Computed values

HSE06 hybrid DFT run on wurtzite ZnTe [P6_3mc] finished: birefringence at 248 nm from the HSE06 band structure = 0.026, HSE06 refractive index at 248 nm = 3.27
r2SCAN meta-GGA run on Zr4Cu3 [I4/mmm] finished: mean atomic volume = 18.2 Å³ per atom